1. low-density a-SiO2, one HF molecule, at one supercell's bottleneck, ringed by 11 Si and 11 O atoms and centred 2.77 Å from the nearest atom of the empty host, with a closest H–O contact of 1.93 Å: r2SCAN+rVV10 (remark: the glass is a bond-switching model; one of the path's saddles is unconfirmed, so the barrier may be too low; a lower path may be missing) jump length across the barrier 2.5 Å, largest net atomic displacement in the glass network on barrier crossing 0.3 Å, diffusion barrier of that individual hop from its less stable site, with coarser settings 0.09 eV, E_m of that single hop from its lower-energy site (coarser settings) 0.11 eV
2. porous organosilicate glass (SiCOH) with two methyl groups to three Si (modelled as Si27C18O45H54), one CO molecule, at one cell's bottleneck, centred 3.02 Å from the nearest atom of the undisturbed glass, closest contact O to H 2.97 Å: r2SCAN+rVV10 (remark: the glass is a bond-switching model; a lower path may be missing; the top is approximate, as no saddle converged) jump length across the barrier 6.1 Å, largest net atomic displacement in the glass network on barrier crossing 0.2 Å, diffusion barrier of that individual hop from its less stable site, with coarser settings 0.03 eV, E_m of that single hop from its lower-energy site (coarser settings) 0.07 eV